Calculated properties

DD-PBE0 on HSE06 geometries predicts that the oxygen-iron pair (O$_{\mathrm{N}}$–Fe$_{\mathrm{Ga}}$) in wurtzite GaN (#186) (charge +1, spin 5/2, about Cs symmetry, nucleus: Ga with 4 N at 1.94 to 1.95 Å, 3.2 Å from the atom with the most spin) (remark: the isotropic part lacks core polarization) has a Fermi contact term for ⁶⁹Ga of 6.34 MHz and a ⁶⁹Ga anisotropic hyperfine parameter b (A∥ = a + 2b) of 1.38 MHz.
PBEsol on HSE06 geometries gives Ca on Al's site next to F on O's site in α-Al2O3 (R-3c) (charge -1, spin 1/2, about C1 symmetry, nucleus: F with 1 Al at 1.72 Å and 1 Ca at 2.09 Å, part of the defect, 2.66 Å from the atom with the most spin) (remark: this charge is never the stable one; in a test radical the isotropic part was over 25% off the all-electron value) an isotropic ¹⁹F hyperfine coupling constant of 888 MHz and a ¹⁹F dipolar hyperfine coupling T (A∥ = A$_{iso}$ + 2T) of 112 MHz.
PBEsol predicts that lutetium-doped Hf$_{0.5}$Zr$_{0.5}$O$_2$ in the polar Pca2_1 phase, Lu on 6.25% of cation sites with compensating V_O on 1.56% of O sites (Hf$_{15}$Zr$_{15}$Lu$_2$O$_{63}$ SQS (one configuration), (111) film strained biaxially by -2%, collective polarization reversal with role reversal of polar and spacer layers) (remark: not checked against measurements) has a ferroelectric switching barrier of 44.0 meV per formula unit, a ΔE between final and initial polarization states, E$_{final}$ − E$_{initial}$, with dopants kept on their original sites of 18.1 meV per formula unit and a ferroelectric polarization P$_s$ along c, half of the total reversal 2P_s of 53.9 μC cm⁻².
r2SCAN predicts that the hydrogen-vacancy pair (H$_{\mathrm{i}}$–V$_{\mathrm{Si}}$) in alpha-quartz SiO$_2$ (#154) (net magnetization 2 μB (q = +1), 1 μB (q = 0)) (remark: one vibration describes it poorly; such values missed their lab check) has an effective phonon energy at charge +1, +1/0 configuration coordinate of 52 meV, a Huang–Rhys factor S for relaxation in charge state 0 from the geometry of charge state +1 of 65, an effective phonon energy at charge 0, +1/0 configuration coordinate of 60 meV and a free-to-bound emission linewidth at 0 K (electron capture in charge state +1) of 0.51 eV.
HSE06 on r²SCAN geometries gives an O atom (neighbours Zn at 1.98 Å (which has 4 O), Ga at 2.01 Å (5 O), In at 2.14 Å (5 O), In at 2.37 Å (4 O); 2.31 Å from the defect) at an O vacancy with one H 4.0 Å away (charge -1; as H on metal; the missing O was bonded to 2 In and 2 Zn; the metals nearest to the vacant site are In at 1.3 Å, In at 1.7 Å, In at 2.8 Å, Zn at 3.8 Å and Ga at 3.8 Å) in a-In–Ga–Zn–O with cation ratio In:Ga:Zn = 3:1:2 (remark: such values missed their lab check; a learned potential made the glass; metals trap two of the electrons, and in HSE06 such forms are almost never as stable as charge +1) a ¹⁷O quadrupole coupling C_Q (eQV_zz/h) of -2.12 MHz and a quadrupolar asymmetry parameter η$_Q$ of 0.36.
ωB97X-D3(BJ) gives an intermediate in the gas-phase exchange of ligands between SnCl$_2$ and AlI$_3$ to give SnClI and AlClI$_2$ (spin multiplicity 1, containing both the breaking and the forming bonds) an entropy relative to the separated reactants at 298 K and 1 bar of -166.1 J/(mol K) and a Hirshfeld fragment charge (first reactant) of 0.07 e.
ωB97M-V/SMD//B3LYP-D4 gives TS3 of OH⁻ attack on the Si-Si bond of the silicon cluster model Si(SiH$_3$)F$_2$-SiH$_3$ in aqueous solution (no further explicit waters, etchant at 1 mol/L, associative path; at this point: H transfer) an IAO net charge q(Si) of the central atom of 1.63 e and an IAO charge q(Si) of the leaving atom of -0.14 e.
HSE06-D3(BJ)//r²SCAN+rVV10 predicts that the reaction H2O(g) + Cl* → OH* + HCl(g) (exchange with a surface group; the molecule's H atom bonds to the surface group's Cl atom, and the rest of the molecule stays on the surface) at a surface Al atom on (11$\bar{2}$0) face of AlN, otherwise bare (with H bonded to a neighboring N, cell area 1.07 nm²) (remark: its k-points omit Γ, so the gap may be too wide) has a calculated thin-slab band gap with surface states for the starting surface of 4.35 eV, a vacuum-referenced highest occupied level of the unreacted slab of -6.75 eV, a slab ε$_{LUMO}$ referenced to the vacuum level (before reaction) of -2.40 eV, a calculated thin-slab E$_g$ including surface states after reaction and desorption of any gaseous byproduct of 4.33 eV, a vacuum-aligned highest occupied eigenvalue of the slab in the final state without any gas-phase product of -6.59 eV and a vacuum-aligned lowest empty level of the slab after reaction and purge of any gaseous product of -2.25 eV.